DFT results

## AlCr6Si [#123]
PET-OMat-S (machine-learned potential) results
ΔHf: -0.07 eV atom⁻¹

## GaAlB2Sb4 [Cm]
rSCAN results
remark: doubtful: it includes the strain energy of another functional's geometry
ΔHf: 0.16 eV atom⁻¹

## Al4NAs3 [#38], under biaxial strain of +1.5% in the (001) plane, other dimensions fixed
mBEEF results
remark: doubtful: the average over energy may be far from the value at the Fermi level itself, and can even change the other way
density of states N(E) averaged over approximately EF ± 0.2 eV: 0.059 states/eV per atom

## SrMg2H6 [P4/mmm]
PBEsol results
remark: doubtful: two programs disagree under PBEsol
birefringence n∥ − n⊥ relative to the optic axis: -0.120

## SnPdRhHf [#216]
LDA results
remark: without LO-TO splitting
top zone-centre optical mode: 160 cm-1

## NiAlIn [F-43m]
MACE-MPA-0 (machine-learned potential) results
mean atomic volume: 17.7 Å3/atom

## Mn2OSe [#122]
LDA results
remark: not the ground state
theoretical band-gap energy: 0.00 eV

## Al2Y [#191], under biaxial strain of +2% in the (0001) plane, other dimensions fixed
PBEsol results
remark: doubtful
E_strain: 10.46 meV atom⁻¹

## Ruddlesden-Popper ZrBa2O4 [#139], shear strain of +2.25% between the [110] and [001] directions
HSE06+BSE results
BSE refractive index at 589 nm: 2.168

## BeZn4Te5 [I-4m2]
PBEsol results
incompressibility: 52 GPa

## Ga2In2Ba [#139], +1.2% (110) biaxial strain
r2SCAN results
lowest ω_opt(Γ) (< 0 if imaginary): 45.86 cm-1

## GeZr3O8 [#121]
r2SCAN results
theoretical band-gap energy: 4.60 eV